Calculated properties

## H_O in a-InGeO (In:Ge = 5:1), charge 0, with H bonded to In at 2.02 Å, In at 2.15 Å, and 2.48 Å from the nearest O
r2SCAN results
remark: a learned potential made the glass
Bader charge of H: -0.51 e